Calculated properties

Calculations on an anti-CdCl2-type dicesium oxide(11-20) slab (thickness t = 4.1 Å) with HSE06@PBE yield a computed bandgap energy of 2.0 eV. Measurements on Cs2O (R-3m) find a band gap of 2.0 eV (n-type).
Calculations on ordered Ge1.5Si1.5N4 in C2 with PBEsol yield a computed bandgap energy of 2.9 eV.
With HSE06@PBE, we obtain for an α-magnesium dihydride(100) slab (thickness t = 6.8 Å) a computed bandgap energy of 4.3 eV.
With LDA, we obtain for an Ag2Si2Sr(100) slab in I4/mmm (thickness t = 4.3 Å) a computed bandgap energy of 0.0 eV.
Calculations on a (101)-oriented slab of cobalt distannide (t ≈ 8 Å, outermost Sn atoms replaced with Si) with PBEsol yield a computed bandgap energy of 0.0 eV.
Calculations on a rutile-type zirconium(IV) oxide(001) slab in P42/mnm (thickness t = 8.1 Å) with HSE06@PBE yield a computed bandgap energy of 5.0 eV. Experiment gives bulk ZrO2 (phase not stated) a band gap of 5.6 eV.
With PBE, we obtain for HgIn2 in I4/mmm a computed bandgap energy of 0.0 eV.
Calculations on a dirubidium trisulfide(100) slab in Cmc21 (thickness t = 11.3 Å) with HSE06@PBE yield a computed bandgap energy of 2.4 eV.